Simulation summary

When the reaction [C7H5O2]* + Ru(EtCp)2 → EtCp* + [C7H5O2]Ru(EtCp) (Ru(EtCp)2 = bis(ethylcyclopentadienyl)ruthenium) at a full inhibitor layer of benzoic acid (bound by PhCOOH + NH2* → C7H5O2* + NH3; 4.3 per nm²), less one molecule per cell, on amorphous Si3N4 with surface densities of 4.3 NH2 and 4.3 NH per nm² (1.16 nm² cell, gas at 10 Pa) is calculated with transition-state theory on optB88-vdW//r2SCAN+rVV10 (remark: not checked against measurements; from a constrained structure, not a true saddle; its edge-sharing tetrahedra may be unusually reactive; one patch of a glass that a learned potential made; the slab has a lower form; with estimated vibrations), the decadic logarithm of the rate coefficient in s⁻¹ for reaction out of the adsorbed state at 250 °C is -52.8. When an isolated pair of neutral O and Ru atoms (lowest electronic state found, relative to the separate atoms) is calculated with scalar-relativistic Hartree-Fock (remark: not checked against measurements), the interaction energy at a separation of 0.45 Å is 960.1 eV, the interaction energy at a separation of 0.5 Å is 712.5 eV, the interaction energy at a separation of 0.6 Å is 389.3 eV, the interaction energy at a separation of 0.7 Å is 210.2 eV, the interaction energy at a separation of 0.8 Å is 115.3 eV and the interaction energy at a separation of 0.9 Å is 64.44 eV. When Fe on Mo's site in free-standing monolayer 2H-MoSe2 is calculated with dielectric-dependent range-separated hybrid r2SCAN (remark: such values missed their lab check), the transition level ε(-/0) measured from the VBM is 1.47 eV, the transition level ε(-/0) measured down from the CBM is 0.96 eV and the Fermi-level position of the 0/-1 charge-state transition, with the vacuum level as zero is -4.51 eV. We ran r2SCAN+rVV10 on Ga/F co-doped SrTiO3 perovskite (1 Ga replacing Ti and 1 F replacing O per 8 f.u.) (lowest arrangement found, stress-free, space group Pm, pseudocubic axes a ≤ b ≤ c) (remark: this method missed its lab check; the cell is polar, so this may be a frozen ferroelectric's response; its symmetry isn't settled; omits the quantum motion that keeps real SrTiO3 non-polar) and found that its soft phonon frequency for polarization along a is 87 1/cm, its soft-mode frequency (E ∥ b) is 85 1/cm, its soft-mode wavenumber along c is 119 1/cm, its relative weight of the soft mode in the phonon part of the permittivity (E ∥ a) is 0.76, its b-axis soft-mode contribution normalized to the b-axis ionic dielectric constant is 0.77 and its soft-mode fraction of the ionic dielectric constant along c is 0.59. When Al incorporated on the B sublattice (AlB) in zirconium diboride in P6/mmm is calculated with DFT (r2SCAN), the QTAIM atomic charge q(Al) is 1.54 e, the μ(Al) is 0.0 μ_B, the V_rel is 11.4 Å3 and the shortest Al-B interatomic distance is 2.01 Å. We ran r2SCAN-D4//ωB97X-D3(BJ) on the gas-phase ion-pair formation e⁻ + WO2S → WOS⁺ + O⁻ + e⁻ (remark: not checked against measurements) and found that its E_th (thermochemical, 0 K) is 13.39 eV. When lanthanum- and phosphorus-doped TiO2 anatase (1 La and 1 P in place of titanium in 8 formula units) (lowest arrangement found, stress-free, space group P1, the ideal anatase cell's axes a ≤ b, single domain at 0 K and fixed strain) is calculated with DFT (LDA) (remark: the same calculation in r2SCAN+rVV10 missed its lab check; the anatase cell is probably only metastable; the anatase cell is partly reconstructed), the ΔD/(ε_0 ΔE) along b between E = ±1 MV/cm is 25.9, the induced polarization along b at 1 MV/cm (stiffer sense) is 2.16 μC/cm2, the energy storage density at 1 MV/cm along b, in the stiffer direction is 1.06 J/cm³, the ΔP_b from 0 to 1 MV/cm (E ∥ b, softer sense) is 2.26 μC/cm2 and the energy storage density at 1 MV/cm along b, in the softer direction is 1.14 J/cm³. When the aqueous-phase transformation of the distorted octahedral complex [Zr(OH)4(H2O)2] into the trigonal bipyramidal complex [Zr(OH)4(H2O)] (both singlets) (balanced by liquid water) is calculated with LC-ωPBE-D3(BJ)/SMD//B3LYP-D4 with no outer waters (remark: not checked against measurements), the standard-state Gibbs free energy change (25 °C) is 3.1 kJ mol⁻¹.